ReYB4 (Pbam) (r2SCAN-relaxed structure, c < a < b) was studied in HSE06, where its a-axis ρ₀λ figure of merit in the constant-mean-free-path approximation equals 26.4 ×10⁻¹⁶ Ω m², its resistivity–mean free path product for transport along b, constant-λ approximation equals 58.9 ×10⁻¹⁶ Ω m², its ρ₀λ product along c (constant mean free path approximation) equals 37.1 ×10⁻¹⁶ Ω m² and its ρλ product (constant mean free path, from the direction-averaged conductivity) equals 36.7 ×10⁻¹⁶ Ω m².
D019 Ir3Mo (r2SCAN lattice parameters and atomic positions) was studied in HSE06, where its a-axis ρ₀λ figure of merit in the constant-mean-free-path approximation equals 10.0 ×10⁻¹⁶ Ω m², its ρ₀λ product along c (constant mean free path approximation) equals 8.76 ×10⁻¹⁶ Ω m² and its ρλ product (constant mean free path, from the direction-averaged conductivity) equals 9.57 ×10⁻¹⁶ Ω m².
Within r²SCAN, In3Te4 (R-3m) (r2SCAN lattice parameters and atomic positions) (remark: without dispersion, so weakly bound layers or chains may lie too far apart) is found to have an a-axis ρ₀λ figure of merit in the constant-mean-free-path approximation of 30.6 ×10⁻¹⁶ Ω m², a ρ₀λ product along c (constant mean free path approximation) of 191 ×10⁻¹⁶ Ω m² and a ρλ product (constant mean free path, from the direction-averaged conductivity) of 42.4 ×10⁻¹⁶ Ω m².
Within HSE06, SnLuLi (P63mc) (r2SCAN lattice parameters and atomic positions) (remark: this method found a gap on its coarse mesh, which may be false) is found to have an a-axis ρ₀λ figure of merit in the constant-mean-free-path approximation of 53.7 ×10⁻¹⁶ Ω m², a ρ₀λ product along c (constant mean free path approximation) of 67.3 ×10⁻¹⁶ Ω m² and a ρλ product (constant mean free path, from the direction-averaged conductivity) of 57.6 ×10⁻¹⁶ Ω m².